With B3LYP, we obtain for Eu [Im-3m] a Eu spin moment of 7.19 Bohr magnetons. Measurements on Eu (phase not stated) find an ordered moment of 5.9 μB (for Eu, 4.2 K, neutron diffraction).

Calculations on EuF2 [Fm-3m] with revPBE yield a Eu spin moment of 6.79 Bohr magnetons.

With PBE+D3, we obtain for EuPO4 [P21/c] a Eu spin moment of 6.06 Bohr magnetons.

With r2SCAN+D3, we obtain for KEuGeS4 [No. 4] a Eu spin moment of 6.35 Bohr magnetons.

Calculations on EuZn2P2 [P-3m1] with vdW-DF-cx yield a Eu spin moment of 6.69 Bohr magnetons.

With HSE06+D3, we obtain for K2EuSiSe5 [No. 14] a Eu spin moment of 6.91 Bohr magnetons.

Calculations on EuCdGeSe4 [No. 40] with rev-vdW-DF2 yield a Eu spin moment of 6.75 Bohr magnetons.

With GGA-PBE, we obtain for europium oxide (EuO) [No. 225] a Eu spin moment of 6.57 Bohr magnetons. Experimentally, it has an ordered moment of 6.9 μB (rock salt, for Eu).

With PBE+D3, we obtain for europium sulfide (Eu3S4) [No. 220] a Eu spin moment of 6.42 Bohr magnetons.

Calculations on EuGa2Se4 [Fddd] with revPBE+D3 yield a Eu spin moment of 6.83 Bohr magnetons.